Calculated properties

- SnGe7Te8 [R3m]: r2SCAN+rVV10 calculated energy gap 0.37 eV
- NiSc7Cl12 (31-42) [R-3], outermost layer Sc, subsurface NiSc5Cl12: DFT (r2SCAN) local magnetic moment of the topmost Sc atoms 0.26 μ_B